First-principles data

| compound | space group | case | theory | remark | isotropic ⁶⁹Ga hyperfine coupling a [MHz] | axial ⁶⁹Ga hyperfine coupling b (A∥ = a + 2b) [MHz] |
|---|---|---|---|---|---|---|
| wurtzite GaN | P63mc, no. 186 | (Mn_Ga + O_N) complex, charge 0, spin 5/2, about Cs symmetry, nucleus: Ga with 4 N at 1.91 to 1.97 Å, 3.19 Å from the atom with the most spin, mean of 2 alike | HSE06 | the isotropic part lacks core polarization | 9.31 | 0.68 |